First-principles data

Compound; Space group; Method; Fraction of lattice thermal conductivity κL retained in 50 nm grains at 300 K in r2SCAN with van der Waals interactions [%]
ZrGeTe3; Pnma; r2SCAN+rVV10; 69.7